First-principles data

Calculations on La_Zr-La_Zr in ZrSiO₄ (zirconium orthosilicate) [I4₁/amd, tetragonal] (q = +2, S = 2, approximate C2 symmetry) with DD-PBE0 on HSE06 geometries (remark: the defect's images may have set the spin's place) yield a total spin population on the La atoms of 0.02 electrons, a total spin population on the O atoms of 4.12 electrons, a total spin population on the Si atoms of -0.05 electrons and a total spin population on the Zr atoms of -0.08 electrons.

Calculations on Y_La-V_O in hexagonal lanthana (net charge -1, electron spin 1/2, host O site with 6 bonds to La averaging 2.73 Å, symmetry close to C1) with r2SCAN on HSE06 geometries (remark: this charge is never the stable one; the defect's images may have set the spin's place) yield a total spin population on the La atoms of 0.46 electrons, a total spin population on the O atoms of 0.46 electrons and a total spin population on the Y atoms of 0.07 electrons.

With DD-PBE0 on HSE06 geometries, we obtain for La_Zr-Nb_Zr in monoclinic zirconium dioxide (+1 charge state, S = 1/2, symmetry close to C1) (remark: a lower, rearranged state exists) a total spin population on the La atoms of 0.02 electrons, a total spin population on the Nb atoms of 0.00 electrons, a total spin population on the O atoms of 1.01 electrons and a total spin population on the Zr atoms of -0.03 electrons.